First-principles data

low-cristobalite SiO₂ (101) facet terminated by single silanols at 4.9/nm², surface O atom (bonded to Si, and to V of the adsorbate; 0.1 Å above the adsorbate-free surface's top heavy atom) beside the adsorbed product of the step O-VOCl2* + H2O → O-VOCl(OH)* + HCl (earlier: VOCl3 binds at O-H and loses Cl as HCl), adsorbate coverage of 0.61 per nm² by PBEsol ΔSCF on r2SCAN+rVV10 geometries (remark: its lab check passed, but had no case like this; the product may have lower forms) -> O 1s BE (vs. E_vac of the adsorbate-free surface, one-point calibration to experiment) 537.59 eV, O 1s binding energy shift relative to the substrate peak -0.35 eV
bare m-HfO₂(-111) surface, surface O atom (bonded to 3 Hf, and to Zr of the adsorbate; 0.9 Å below the adsorbate-free surface's top heavy atom) beside the adsorbed product of the step ZrCl4 → ZrCl3* + Cl*, adsorbate coverage of 0.76 per nm² by PBEsol ΔSCF on r2SCAN+rVV10 geometries (remark: its lab check passed, but had no case like this; the product may have lower forms) -> O 1s BE (vs. E_vac of the adsorbate-free surface, one-point calibration to experiment) 535.90 eV, O 1s binding energy shift relative to the substrate peak 0.25 eV